Simulation summary

compound & symmetry & system & theory & remark & net unpaired spin inside the atomic Voronoi polyhedron [electrons] \\
\hline
m-HfO$_2$ & - & Si$_\text{Hf}$–Sn$_\text{Hf}$, charge +1, spin 1/2, about C1 symmetry, nucleus: Hf with 7 O at 2.04 to 2.21 Å, 2.18 Å from the atom with the most spin & DD-PBE0 on HSE06 geometries & - & -0.011 \\
4H-SiC & P63mc & F on C's site next to Mg on Si's site, 4H polytype, charge 0, spin 1/2, on the hexagonal site of C and the quasi-cubic site of Si, about C1 symmetry, nucleus: Si with 4 C at 1.86 to 1.89 Å, 2.93 Å from the atom with the most spin & PBEsol on HSE06 geometries & this charge is never the stable one & 0.019 \\